DFT results

Within HISS, a film with its surfaces parallel to the (0001) planes of Zr3In (~10 Å thick, outermost In replaced by Al) is found to have a mean density of states in a window of roughly ±0.2 eV centred on EF of 0.992 states/eV per atom.